First-principles data

compound & case & functional & remark & result \\
\hline
near-interfacial V_O in model 2 of an amorphous SiO$_{2}$/InGaZnO$_{4}$ bilayer, both layers amorphous & 4.4 Å into the amorphous SiO2 from interface 2, at a site bonded to 2 Si & HISS & one site in one model; a metastable level in HSE06; the same calculation in HSE06 missed its lab check & thermodynamic charge-state transition energy (+2/+1) measured from the valence band top of amorphous InGaZnO$_{4}$ 3.22 eV; thermodynamic charge-state transition energy (+1/0) measured from the valence band top of amorphous InGaZnO$_{4}$ 1.00 eV \\
interstitial oxygen near the interface between amorphous Al$_{2}$O$_{3}$ and the underlying amorphous InGaZnO$_{4}$ & 2.3 Å into the amorphous Al2O3 from interface 1, bonded to 1 Al + 1 In + 1 O at charge +1, bonded to 2 Al + 1 In at charge -2 & hybrid DFT (HSE06) & one site in one model; includes a wider rearrangement of the stack; not converged with the cell's size; this method missed its lab check & thermodynamic charge-state transition energy (+1/0) measured from the valence band top of amorphous InGaZnO$_{4}$ 1.05 eV; depth of the (+1/0) defect level below the conduction band edge of amorphous InGaZnO$_{4}$ 1.57 eV; thermodynamic charge-state transition energy (+1/0) measured from the valence band top of amorphous Al$_{2}$O$_{3}$ 0.75 eV; depth of the (+1/0) defect level below the conduction band edge of amorphous Al$_{2}$O$_{3}$ 4.69 eV; thermodynamic charge-state transition energy (0/-2) measured from the valence band top of amorphous InGaZnO$_{4}$ 1.58 eV; depth of the (0/-2) defect level below the conduction band edge of amorphous InGaZnO$_{4}$ 1.04 eV \\